Ga₃Al₂N₃P₂ in R3m, constrained to the Ga₃Al₂N₃As₂ lattice
functional: DFT-PBEsol
density of states within about 0.2 eV of the Fermi level: 0.089 states/eV per atom

zinc-blende CdS in F-43m
functional: HSE03
computed band gap: 1.9 eV
experiment: band gap 2.42 eV (sphalerite, 298 K)